Simulation summary

When the (101̄0) 2H-AlP surface (t_film = 10.0 Å) is calculated with GGA-PBEsol, the ionization energy is 5.69 eV.